Calculations on GaInAsN (space group Pmm2) with PET-OMat-S (machine-learned potential) yield an atomic volume of 19.5 Å3/atom.